First-principles data

2H-LiTaS2; r²SCAN shifted to the HSE06 gap; long-wavelength index of refraction: 3.23; ε∞: 10.4; real refractive index (589 nm): 4.19; Δn(λ → ∞): 0.696; Δn at 589 nm: 1.696; threshold energy for direct absorption of 1 per micrometer: 2.15 eV
Pd2Au2Zn5 (space group P-1, triclinic); DFT-r2SCAN; C11: 189 GPa; C12: 95.9 GPa; C13: 111 GPa; C22: 191 GPa; C23: 103 GPa; C33: 189 GPa
MoPt2 (space group Cmcm); DFT-r2SCAN; DOS at the Fermi level: 0.46 per eV per atom
LaAmO4 (space group R-3m, rhombohedral); DFT-r2SCAN; minimum Am–O interatomic distance: 2.14 Å; minimum La–O interatomic distance: 2.47 Å
Y2BiPaO8 (space group P2/m); DFT-r2SCAN; number of electrons in occupied 6d states per Pa atom: 1.5; Pa 6d-band center vs. VBM (occupied states): -3.26 eV; number of electrons in occupied 5f states per Pa atom: 1.5; Pa 5f-band center vs. VBM (occupied states): -1.62 eV; number of electrons in occupied 2p states per O atom: 4.8; O 2p-band center vs. VBM (occupied states): -2.01 eV
La2Ir4CuAs3 (space group P-4m2, tetragonal); DFT-r2SCAN; Bader volume averaged over La sites: 19.8 Å³; Bader volume averaged over Ir sites: 20.6 Å³; Bader volume averaged over Cu sites: 12.2 Å³; Bader volume averaged over As sites: 16.2 Å³
MgAg6Zn5 (space group Immm, orthorhombic); DFT-r2SCAN; main component Vzz of the EFG tensor at Mg: 0.02 ×10²¹ V/m²
RaBiO2Br (space group Cmcm, orthorhombic); r²SCAN+rVV10; effective electron mass in the c direction: 0.46 m0; a-axis electron effective mass: 0.74 m0; electron effective mass me* along the b direction: 1.3 m0
La3CTe (space group Pnma, orthorhombic); r²SCAN+rVV10; Fermi-level density of states g(EF) in the presence of SOC: 0.40 per eV per atom
Ni3Pd4Cu (space group C2/m, monoclinic); DFT-r2SCAN; D_calc: 10.6 g cm⁻³
HgOsCl6 (space group C2/c, monoclinic); r²SCAN+rVV10; V/N: 26.0 Å3/atom
RbLiLu2O4 (space group Cmcm); DFT-r2SCAN; a-axis electron effective mass: 0.39 m0; electron effective mass me* along the b direction: 1.0 m0; effective electron mass in the c direction: 1.4 m0